Computed values

| Formula | Space group | System | Method | Remark | Result |
|---|---|---|---|---|---|
| La2Bi2O4SeS | Pm | - | DFT-r2SCAN | - | highest Γ-point phonon frequency of the simulation cell 440.9 cm^-1; mixing enthalpy with respect to P21/m LaBiO2Se and P21/m LaBiO2S 2.863 meV/atom |
| PdPbF6 | R-3 | (0001) biaxial strain, ε = -2% | DFT-r2SCAN | doubtful: two programs disagree under PBEsol | cell length a 5.203 angstrom; c lattice constant 15.44 angstrom; lattice strain perpendicular to the (0001) planes 1.764 % |
| NaLi2N9 | C2/m | - | DFT-PBEsol | - | CBM effective mass 1.39 m0 |
| AuAgF6 | R-3 | - | DFT-r2SCAN | - | theoretical E_gap 0.80 eV |
| Pd3PtAg2S6 | P-3m1 | - | TASK | - | theoretical lowest direct band-gap energy E_dir 1.045 eV |
| Ti3Zn2Al | P2/m | - | PET-OMat-S (machine-learned potential) | - | highest Γ-point phonon frequency of the simulation cell 335.4 cm^-1 |
| Ge6SiC | R3m | +1% strain along [0001], no Poisson relaxation | DFT-HSE06 | - | electronic density of states near the Fermi level (within about 0.2 eV) 0.056 states/eV per atom; strain energy Es 1.253 meV/atom; uniaxial normal stress (compression negative) 2.013 GPa |
| Ta4Al2CN | P-3m1 | - | vdW-DF3-opt1 | doubtful: it includes the strain energy of another functional's geometry | enthalpy of formation -0.67 eV/atom |
| Rh2PtIn | P4/mmm | - | PET-OMat-S (machine-learned potential) | - | bulk modulus B0 189 GPa |
| TiSn2Se6 | C2/m | -2% biaxial strain in the (001) plane | MS1 | - | electronic density of states near the Fermi level (within about 0.2 eV) 0.135 states/eV per atom |
| VMn2 | I4/mmm | - | PET-OMat-S (machine-learned potential) | without LO-TO splitting | maximum zone-center phonon frequency (no LO-TO splitting) 313 cm^-1 |
| CsRbK2S2 | P4mm | - | DFT-r2SCAN | - | cell length a 5.063 angstrom; c lattice constant 8.176 angstrom; volumetric mass density 2.858 g/cm^3; average nearest-neighbor distance ⟨dNN⟩ 3.205 angstrom; mean bond length at the K site for 4-fold coordination 3.142 angstrom |